First-principles data

Compound; Space group; Case; Theory; Remark; Result
Si; P43212; -; AM05; -; median photon energy of the optical transitions 2.721 eV
tetragonal ordered Sn0.5Ge0.5Se2; P-42c; -; LDA; doubtful: it relaxed to a cell whose proportions differ from the given one's by over 8%; median photon energy of the optical transitions 3.472 eV
orthorhombic Th4N2Sb2SO; C222; in the unit cell of Th4N2Bi2SO; r2SCAN; -; median photon energy of the optical transitions 3.138 eV
rhombohedral LaNa3Te3; R-3; -; PBEsol; -; median photon energy of the optical transitions 4.177 eV
orthorhombic CaZrO3; Amm2; -; PBEsol; -; median photon energy of the optical transitions 7.620 eV
tetragonal Tl2SnH5F; I4mm; -; r2SCAN; -; median photon energy of the optical transitions 5.746 eV
inverse perovskite Sr3GeO; Pnma; at a pressure of 2 GPa; PBEsol; -; median photon energy of the optical transitions 1.734 eV
cubic Pb3ZnS4; P-43m; in the unit cell of Pb3ZnSe4; r2SCAN; -; median photon energy of the optical transitions 4.357 eV
trigonal BaAgAlF6; P312; at a pressure of 6 GPa; TPSS; -; median photon energy of the optical transitions 14.21 eV
β-MoSi2; P6222; uniaxial strain ∥ [11-20]: -1%; PBEsol; -; "median photon energy of the optical transitions 3.022 eV; elastic strain energy 1.720 meV per atom; σ (uniaxial, tension positive) -4.071 GPa"
monoclinic Ba2Bi2O7; C2/m; -; r2SCAN; -; median photon energy of the optical transitions 6.365 eV
monoclinic ordered Mg0.25Hg0.25Zn0.375Cd0.125S; Pm; -; optPBE-vdW; -; median photon energy of the optical transitions 5.632 eV